Simulation summary

According to r2SCAN-L, Al5N4As (space group I-4m2, tetragonal) has an energy of formation of -1.15 eV/atom.
At the PET-OMat-S (machine-learned potential) level, ordered Pb2GeSe0.5Te2.5 (space group P3m1, trigonal) shows an energy of formation of -0.31 eV/atom.
At the GGA-PBEsol level, Ga2AlP2As (space group Imm2, orthorhombic) shows an energy of formation of -0.42 eV/atom.
At the GGA-PBEsol level, Hf2IrRh (space group Fm-3m, cubic) shows an energy of formation of -0.86 eV/atom.
At the GGA-PBEsol level, ScSeF (space group P63/mmc) shows an energy of formation of -2.53 eV/atom.
According to AM05, RbLi2ScSb2 (space group P-3m1) has an energy of formation of -0.66 eV/atom.
According to r²SCAN, ordered BeHg0.5Zn0.5Te2 (space group P3m1, trigonal) has an energy of formation of -0.35 eV/atom.
At the PET-OMAD-S (machine-learned potential) level, In6P5As (space group P-4m2, tetragonal) shows an energy of formation of -0.20 eV/atom.